{"formula": "RbLuF4", "sg": "Cmcm", "xc": "PBE0", "magnetization M [μB/atom]": 0.00}
{"formula": "Li4TiO4", "sg": "Cmcm", "xc": "r²SCAN+rVV10", "magnetization M [μB/atom]": 0.00}
{"formula": "NaPdCd2", "sg": "Cmcm", "xc": "DFT (r2SCAN)", "magnetization M [μB/atom]": 0.00}
{"formula": "Ag₁₅PdH₂", "sg": "I4/mmm", "xc": "DFT (r2SCAN)", "magnetization M [μB/atom]": 0.00}
{"formula": "Ga₃InSe₆", "sg": "P1", "xc": "DFT (r2SCAN)", "magnetization M [μB/atom]": 0.00}
{"formula": "Tl₃Hg₄Pd₂Pr", "sg": "I4/mmm", "xc": "r²SCAN+rVV10", "remark": "4f moments left out", "magnetization M [μB/atom]": 0.00}
{"formula": "Mo₂NbTi₂", "sg": "I4/mmm", "xc": "DFT (r2SCAN)", "magnetization M [μB/atom]": 0.00}
{"formula": "Pb₄AuCs₃", "sg": "Pmmn", "xc": "DFT (r2SCAN)", "magnetization M [μB/atom]": 0.00}
{"formula": "Sb₂S₂BrCl", "sg": "Pmc2₁", "xc": "HSE06+D3", "magnetization M [μB/atom]": 0.00}
{"formula": "SnGeI₄", "sg": "P2₁/m", "xc": "rev-vdW-DF2", "magnetization M [μB/atom]": 0.00}
{"formula": "NaKP₂O₆", "sg": "P1", "xc": "r²SCAN+rVV10", "magnetization M [μB/atom]": 0.00}
{"formula": "Ta₃Hf₃SiAs₂", "sg": "P6̄2m", "xc": "DFT (PBEsol)", "magnetization M [μB/atom]": 0.00}